Computed values

Within ωB97M-V/SMD//B3LYP-D4, the aqueous cleavage of the Si-O bond of SiF-O at a corner of the cube Si8O12, whose other corners bear H (a cluster model of SiO2) by acid hydrolysis with H3O⁺ (3 further explicit waters, etchant at 1 mol/L, associative path) (remark: this method missed its lab check; probably too high, as the hydronium must stay beside the bond) is found to have an electronic energy of the reactant complex relative to the isolated reactants of -22.2 kJ mol⁻¹, an electronic energy of the first transition state (Si-O bond formation) relative to the separated reactants of 29.8 kJ mol⁻¹, an electronic energy of the intermediate (IM, adduct) relative to the separated-reactant asymptote of 24.9 kJ mol⁻¹, a relative electronic energy of TS2 (Si–O scission with 2 H transfers, separated reactants = 0) of 41.6 kJ mol⁻¹ and an Eel(product complex) − Eel(separated reactants) of -17.5 kJ mol⁻¹.
A surface Co atom (bonded to 9 Co, and to Br and Hf of the adsorbate; 0.1 Å above the adsorbate-free surface's top heavy atom; one of 2 alike) beside intact adsorbed HfBr4 on bare Co(0001) surface (coverage 1.19 per nm²) was studied in r2SCAN ΔSCF on r2SCAN+rVV10 geometries (remark: its lab check passed, but had no case like this; about the mean of a spin-split line), where its Co 2p3/2 binding energy shift relative to the substrate peak equals -0.11 eV, its initial-state contribution to the substrate-referenced cobalt 2p3/2 binding-energy shift equals -0.13 eV and its core-hole screening contribution to the Co 2p3/2 BE shift relative to the substrate signal equals 0.02 eV.
Within TASK on r2SCAN geometries, heavily cadmium-doped InAlP2 (P-4m2) with 12.5% aluminum-site substitution (1.4×10²¹ cm⁻³) (ordered alloy, periodic array of neutral dopants, at the undoped r2SCAN lattice, no spin-orbit coupling) (remark: not checked against measurements) is found to have a valence-band shift ΔEv relative to the undoped crystal, aligned at the host cores of 0.127 eV, a band-unfolding weight of the VBM state of 91 %, a Cd share of the VB edge of 3.4 %, a ΔEC on doping (host-core aligned) of 0.103 eV, a spectral weight retained by the conduction band edge of 95 % and a cadmium character of the conduction band edge of 1.8 %.
Within r2SCAN on r2SCAN+rVV10 geometries, a surface Cu atom (bonded to 8 Cu, and to Cl and W of the adsorbate; 0.1 Å above the adsorbate-free surface's top heavy atom; one of 2 alike) beside the adsorbed product of the step WCl5 → WCl4* + Cl* on bare Cu(100) surface (coverage 0.99 per nm²) (remark: may be in another magnetic state; the product may have lower forms) is found to have a Bader charge on Cu in the ground state of 0.17 e and a q_Bader(Cu) with the core hole (hole charge included) of 0.67 e.
The etch step (*O)3Si(OH) + HCl(g) → (*O)3SiCl + H2O(g) (HCl replacing OH) on amorphous SiO2 carrying 2.1 O-bound trimethylsilyl groups and 2.1 OH on each square nanometer (at the Si that starts bonded to O at 1.60, O at 1.61, O at 1.62 and O at 1.65 Å, whose 1.62 Å bond breaks, 1.45 nm² cell) was studied in transition-state theory on rev-vdW-DF2//r2SCAN+rVV10 (remark: r2SCAN+rVV10 missed its lab check on barriers; one patch of a glass that a learned potential made; one site of one small amorphous model), where its log10 of the rate of passage through the TS in s⁻¹ per free site from the gas-phase reactant at 1 Torr and 25 °C equals -16.2, its log10 of the rate of passage through the TS in s⁻¹ per free site from the gas-phase reactant at 1 Torr and 250 °C equals -8.3, its log10 of the rate of passage through the TS in s⁻¹ per free site from the gas-phase reactant at 1 Torr and 600 °C equals -4.0, its base-10 logarithm of the first-order rate constant in s⁻¹ for reaction of the adsorbed reactant at 25 °C equals -10.4 and its base-10 logarithm of the first-order rate constant in s⁻¹ for reaction of the adsorbed reactant at 250 °C equals -0.8.
a 4-atom In cluster on W(110), with half a layer of O in threefold hollows (2×1) (lowest form found, unreacted with the surface) was studied in r2SCAN+rVV10 (remark: this method missed its lab check), where its cluster binding energy per atom vs. separated adatoms on the surface (positive = bound) equals 0.06 eV, its reaction energy for cluster(N) → cluster(N−1) + isolated adatom, all adsorbed equals -0.03 eV, its Eb/n relative to isolated gas-phase atoms (positive = bound) equals 2.81 eV and its fragmentation energy, N → 2 + 2 atoms, both fragments adsorbed equals -0.04 eV.
Ta(NtBu)(NEt2)3 adsorbed on Si(100)-(2×1), with one F on each dimer atom (coverage 0.42 per nm², intact) was studied in rev-vdW-DF2//r2SCAN+rVV10 (remark: not checked against measurements; at best metastable, as a reacted form is lower in r2SCAN+rVV10), where its electronic adsorption energy ΔE_ads, exothermic negative equals -0.80 eV.
Within PBEsol, diffusion of the pair of substitutional Ru and a vacancy on Al sites along the Σ5 (210)[001] symmetric tilt grain boundary in L12 Al3Sc (remark: not checked against measurements) is found to have a migration energy along [001] of 1.67 eV.
an O vacancy near the interface of Hf0.5Zr0.5O2/SiO2 on Si(001) (1.0 Å into the amorphous SiO2 from interface 4, the lower (001) face of Si against SiO2, at a site bonded to 2 Si) was studied in HISS (remark: one site in one model; not converged with the cell's size; the same calculation in HSE06 missed its lab check), where its U_eff (q = +1) equals -1.59 eV.
Within optB88-vdW//rev-vdW-DF2, the reaction HCHO* → CH2* + O* on Ir(111) precovered with 1.9 hfac per nm² (1.61 nm² cell, hfac: hexafluoroacetylacetonate) (remark: not checked against measurements) is found to have a surface reaction energy ΔE, each adsorbate in its own cell of -0.04 eV.
The reaction BCl3(g) → BCl2* + Cl* (dissociative adsorption; BCl2 goes to the Ge atom and Cl to the Sn atom) at the two atoms of one dimer (bare Ge and bare Sn) on otherwise H-covered Ge(001)-2×1 (2.56 nm² cell) was studied in HSE06-D3(BJ)//r2SCAN+rVV10 with a ωB97M-V cluster correction (remark: not checked against measurements), where its E_ads of the unreacted molecule (negative = bound) equals -0.77 eV and its energy of reaction, from isolated reactants to product equals -1.60 eV.
Within LDA, Be-Zr co-doped h-BN-like GaN (25% Be, 25% Zr of cation sites), constrained to be planar (stress-free, one quasi-random Ga24Be12Zr12N48 cell) (remark: not checked against measurements) is found to have an a-axis length of 3.295 Å and a cell parameter c of 4.658 Å.
Within HSE06 on r2SCAN geometries, an O atom (bonded to 2 Ga and 1 Zn; 2.63 Å from the defect) at an O vacancy holding one H (charge -1; as H on metal; the missing O was bonded to 2 Ga and 1 Zn; nearest metals Ga at 1.4 Å, Ga at 2.0 Å, Zn at 2.0 Å, Ga at 3.3 Å and Ga at 3.5 Å) in gallium zinc oxide (amorphous, 1 Ga per 1 Zn) (remark: such values missed their lab check; a learned potential made the glass; metals trap two of the electrons; includes a lasting rearrangement of the glass) is found to have a ¹⁷O NMR quadrupolar coupling parameter C_Q of 5.82 MHz.
the aqueous cleavage of the Ge-Ge bond of Ge(GeH3)(OH)2-GeH3 (a cluster model of germanium) by HF2⁻ (3 further explicit waters, etchant at 1 mol/L, associative path) was studied in r2SCAN-D4/SMD//B3LYP-D4 (remark: this method missed its lab check), where its ΔG of the reactant complex vs. separated reactants (25 °C) equals 10.2 kJ mol⁻¹, its relative Gibbs energy of intermediate 1 (adduct, 25 °C, separated reactants = 0) equals 30.4 kJ mol⁻¹, its Gibbs free energy ΔG at 25 °C of the second transition state, in which the Ge–Ge bond breaks, referenced to infinitely separated reactants equals 102.3 kJ mol⁻¹, its G_rel of intermediate 2 after bond scission and attachment of a new group to the center (25 °C, reference: separated reactants) equals 94.8 kJ mol⁻¹ and its free energy of the third activated complex (H transfer) relative to the sum of the individual reactant free energies at 25 °C equals 92.6 kJ mol⁻¹.
Bismuth substituting for aluminum in ordered AlSb0.125As0.875 (F-43m, cubic) (an ordered alloy, on the 16e site with 4 As neighbours at a mean 2.48 Å, with the pure elements as reservoirs) was studied in r2SCAN with HSE06 band edges (remark: not checked against measurements), where its formation energy for EF in the middle of the band gap equals 2.43 eV and its thermodynamically stable charge state at EF = E_VBM + Eg/2 equals 0.00 e.
An In atom (bonded to 6 O; 3.07 Å from the defect) at interstitial H (charge +1; as a hydroxyl; nearest metals In at 2.5 Å, In at 2.7 Å, In at 2.9 Å, In at 3.0 Å and In at 3.1 Å) in indium gallium oxide (amorphous, 3 In per 1 Ga) was studied in LAK on r2SCAN geometries (remark: such values missed their lab check, which had only other elements; a learned potential made the glass), where its quadrupole coupling constant C_Q of ¹¹⁵In equals 134 MHz.